Q: What does r2SCAN give for Mn-for-Cu substitution at the (211) twin boundary in θ-CuAl2 (substitutional at a Cu site 3.1 Å from the GB plane, one solute per 0.74 nm²) (remark: not checked against measurements)?
A: The energy change on moving the solute from a substitutional site in bulk CuAl2 to the segregation site is -0.13 eV.